First-principles data

Crystal & Symmetry & System & Functional & Remark & Result \\
\hline
CdPtRh$_2$O$_6$ (cadmium platinum rhodium oxide) & Cmmm & point defect $\mathrm{F_{O}}$ (2-fold site), 1 in every 24 substituted & r2SCAN & - & substitution energy -1.48 eV \\
HgSe (mercury(II) selenide) & Pmmn & (0 0 1) slab, thickness t = 19.2 Å & PBEsol & - & surface energy per unit area 0.33 J m⁻² \\
Ba2YS3 & C2/m & (010) surface, 6.3 Å film & r2SCAN & - & mean nearest-neighbour (NN) spacing 2.815 Å; slab thickness d between the centres of the outermost atoms 4.535 Å; shortest interatomic contact 2.653 Å \\
Cd5S3Se2 & C2 & neutral Cd vacancy (site 3 of 3), 30-atom cell, from the pure elements & r2SCAN+D3(BJ) & doubtful: it includes the strain energy of another functional's geometry & E$_f$ 4.48 eV \\
BaYAgS2Se & Cmcm & neutral Se vacancy, 36-atom cell & DD-RSH-CAM & - & computed max. energy gap near E$_F$ 2.114 eV; computed energy separation between the highest filled and lowest empty states 2.114 eV \\
ordered CoGe$_{0.2}$Si$_{0.8}$(1 1 0) surface & P4/m & thickness t = 4.5 Å & BEEF-vdW & - & computed VBM–CBM gap 0.00 eV \\
YAu4Zn3 & R-3m & - & r2SCAN & - & density of states within about 0.2 eV of the Fermi energy 0.367 states/eV per atom \\
LaNiGe$_3$ (lanthanum nickel germanide) & I4mm & (1 0 0) slab, thickness t = 6.6 Å & PBEsol+DMFT & - & max. long-lived d moment (PM state) 0.046 μ_B; largest instantaneous d-electron local moment 1.000 μ_B; quasiparticle mass enhancement 1.085 \\